Computed values

Compound; Case; Method; Remark; Result
bare Mo(110); "Cl atom (in Cl2Ti; bonded to Ti, and to 3 Mo of the surface) of the adsorbed product of the step TiCl3* → TiCl2* + Cl* (earlier: TiCl4 dissociates at its bond to Cl), coverage 0.89 per nm²"; PBEsol ΔSCF on r2SCAN+rVV10 geometries; "not checked against measurements; the product may have lower forms"; ΔE_B(Cl 2p3/2) relative to Ti-bonded Cl in TiCl4 gas with the surface's pre-adsorption work function added -1.40 eV
amorphous Al2O3 with 7.2 OH per nm²; "Cl atom (bonded to Hf; accepting an H bond from O; Cl-Hf 2.47 Å; one of 2 alike) of intact adsorbed HfCl4, coverage 0.90 per nm²"; PBEsol ΔSCF on r2SCAN+rVV10 geometries; "not checked against measurements; one small patch, and a learned potential made the glass; the surface is metastable, as it has a lower form; a bond of the surface opens"; Cl 2p3/2 binding energy shift relative to Cl bonded to Hf in gas-phase HfCl4 -3.18 eV